First-principles data

formula, space group, method, result
tetragonal RbKNa₂Te₂, "P4mm, #99", r2SCAN+rVV10, nearest-neighbour Na–Te distance 3.12 Å; nearest-neighbour K–Te distance 3.58 Å; nearest-neighbour Rb–Te distance 3.59 Å
Na3Y2US6, C2/m, r2SCAN, electron density-of-states effective mass 1.4 m₀; 300 K effective density of conduction-band states N_C 4e+19 cm⁻³; gap to the next-higher conduction band in the same spin channel 0.30 eV; effective mass of a hole (m*_h) 17 m₀; density of states effective mass of holes 15 m₀; effective density of states in the valence band at 300 K 1.5e+21 cm⁻³
monoclinic Zr₃Fe, "C2/m, #12", r2SCAN, ε′(633 nm) -1.2; Im(ε) at 633 nm 25
monoclinic KNa₂CrH₆, "P2₁/c, #14", r2SCAN, hole effective mass along the b axis 25 m₀